DFT results

When ZnIr4Nb5 [P4/mmm] is calculated with BEEF-vdW, the density of states within about 0.4 eV of the Fermi level is 0.814 states/eV per atom.
When Mo2O2I7Cl [P1] is calculated with vdW-DF-C09, the density of states within about 0.4 eV of the Fermi level is 0.541 states/eV per atom.
When a neutral Mg-site vacancy (V_Mg) (next to 8 Mg) in Sc3Mg5 [I4/mmm] (32-atom cell) is calculated with r2SCAN meta-GGA, the density of states within about 0.4 eV of the Fermi level is 0.862 states/eV per atom.
We ran r2SCAN meta-GGA on a neutral Mg-site vacancy (V_Mg) (site 2 of 5) in Mg15Si [P-6m2] (48-atom cell) and found that its density of states within about 0.4 eV of the Fermi level is 0.369 states/eV per atom.